Compound; Space group; System; Functional; Remark; Minimum Ge-Ge bond length in the core [Å]; d_max(Ge–Ge) at the core [Å]
Ge (germanium); Fd-3m, no. 227; Frank partial at the edge of an interstitial-type faulted loop, Burgers vector 1/3⟨111⟩, line along ⟨110⟩, fault plane (111), core structure: 5/7 ring, with every atom fourfold, dipole array with cores 20 Å apart; DFT-r2SCAN; "not checked against measurements; the cell has little or no gap, so it may not be converged"; 2.36; 2.67